Computed values

Compound  Space group  System  Method  Remark  Result
HgCu2GeTe4  I-4  temperature: 300  Boltzmann equation in r2SCAN+rVV10  -  average phonon linewidth-to-frequency ratio at 300 K from the Boltzmann transport equation with r2SCAN 2.53 %; off-diagonal share of the lattice thermal conductivity at 300 K from r2SCAN Boltzmann transport 3.67 %
Li2ZrN2 (lithium zirconium nitride)  P-3m1  -  HSE06  -  calculated minimum direct energy gap 3.52 eV
GaBe2CuSe4  I-42m  -  an independent-particle absorption spectrum (r2SCAN, shifted to HSE06's gap)  -  calculated blueshift of the optical absorption onset from the electronic band gap 0.10 eV
kyawthuite (bismuth antimonate)  C2/c  -  Boltzmann equation in r2SCAN  -  off-diagonal share of the lattice thermal conductivity at 300 K from r2SCAN Boltzmann transport 3.48 %; max/min LTC anisotropy at 300 K (DFT-r2SCAN + BTE) 1.76; smallest principal value of the lattice thermal conductivity tensor at 300 K calculated with the r²SCAN functional 6.05 W m⁻¹ K⁻¹; average phonon linewidth-to-frequency ratio at 300 K from the Boltzmann transport equation with r2SCAN 1.43 %; average lattice thermal conductivity at 300 K from the Boltzmann transport equation with r2SCAN 7.80 W m⁻¹ K⁻¹
SnScCuS3 (001)  Cmc21  -  r2SCAN  -  surface formation energy 0.42 J m-2
Tl2Ru2O7  Fd-3m  -  r2SCAN  -  calculated density 8.99 g cm⁻³; energy above the convex hull of competing phases -5 meV per atom; E_coh 4.35 eV atom⁻¹
InZr3  P63/mmc  -  Meep, on r2SCAN  -  contrast for dense lines and spaces on the mask 94.9 %; mask's best-focus shift between two pitches 5.9 nm
Mn2CdCl6  P-31m  -  r2SCAN+U+rVV10  -  cell volume per atom 23.5 Å3/atom
Cu4Pd8La (100)  I4/mmm  -  r2SCAN  -  surface formation energy 1.49 J m-2
MoSn2O6  P42/mnm  -  HSE06  -  calculated band gap Eg 1.91 eV
Hg3BeS4  I-42m  -  HSE06  -  calculated band gap Eg 1.41 eV
Pb4ZrTi3O12 (PZT 25/75)  I4mm  -  HSE06  -  calculated band gap Eg 3.45 eV
Al2BiSb  P-4m2  temperature: 300, mass of: Al, mass: 45.4  Boltzmann equation in r2SCAN+rVV10, with Al's mass set to 45.4  -  off-diagonal share of the phonon thermal conductivity at 300 K from r2SCAN Boltzmann transport with one atomic species assigned a different mass 0.00 %; Γ_4ph/Γ_total of heat-carrying phonons at 300 K (r2SCAN, BTE, mass of one element changed) 21.0 %; phonon mean free path at 50% cumulative lattice thermal conductivity at 300 K (BTE, r2SCAN, one element's mass changed) 345.1 nm; lattice thermal conductivity along the a axis at 300 K from the Boltzmann transport equation in r2SCAN with the atomic mass of one element changed 26.01 W m⁻¹ K⁻¹; κl,b (300 K, BTE, r2SCAN, mass substitution on one element) 26.01 W m⁻¹ K⁻¹; phonon thermal conductivity in the c direction at 300 K from the BTE with r2SCAN force constants and one element assigned a different mass 20.46 W m⁻¹ K⁻¹
Nd3GaO6  Cmc21  (110) surface  r2SCAN  4f levels left out  valence band maximum below the vacuum level 5.15 eV
SnPtLu (30-32)  P-62m  -  r2SCAN  -  surface formation energy 1.21 J m-2
Ba3OTe2  P4/nmm  -  HSE06  -  calculated band gap Eg 1.21 eV
NiMgF6  R-3  temperature: 300, grain: 20  r2SCAN+U+rVV10  -  κph ∥ c (300 K, BTE, r2SCAN with Hubbard U) 13.92 W m⁻¹ K⁻¹
PrNHCl  P63mc  -  HSE06  4f levels left out  calculated minimum direct energy gap 4.98 eV
Ba(O2)2 (barium superoxide)  C2/c  (010) face  r2SCAN  -  E_vac − EF 4.61 eV
KCuZrSe3  Cmcm  -  r2SCAN  -  cell volume per atom 24.3 Å3/atom
Na5Cu3HAs4O16  P-1  -  r2SCAN+U  -  bulk modulus B 69 GPa
TiSe5  Cmcm  -  r2SCAN, intrinsic part, bands filled at 300 K  -  r2SCAN spin Hall conductivity with spin polarization parallel to the spin current 281 ħ/e S/cm; σSH (r2SCAN) 189 ħ/e S/cm
AlPd5Sb  Pnma  -  r2SCAN  -  net spin moment 0.00 μB/atom
RhBiTe  P213  temperature: 600, bands: hse06, doping: 20  Boltzmann transport with scattering in proportion to the density of states (r2SCAN's bands fitted to HSE06's, with spin-orbit coupling)  -  Seebeck coefficient α with DOS-proportional scattering at an n-type carrier density of 10²⁰ cm⁻³ and 600 K -193 μV/K; p-type Seebeck coefficient S (10²⁰ cm⁻³, 600 K, DOS-proportional scattering) 143 μV/K